DFT results

At the LDA level, MgAg2ZrSe4 [I-4] (+3.6% biaxial strain in the (001) plane, other dimensions held) shows an effective mass of electrons of 0.70 m0.
According to AM05, monoclinic AlNbO4 [C2/m] (-1.6% uniaxial strain along [010]) (remark: doubtful) has an effective mass of electrons of 1.30 m0.
According to LDA, hexagonal CsSrCO₃F [P-6m2] (biaxially strained by -3% in the (11-20) plane) has an effective mass of electrons of 0.49 m0.
According to vdW-DF2, cubic SiC₂N₄ [Pn-3m] (biaxially strained by +2% in the (001) plane) has an effective mass of electrons of 0.82 m0.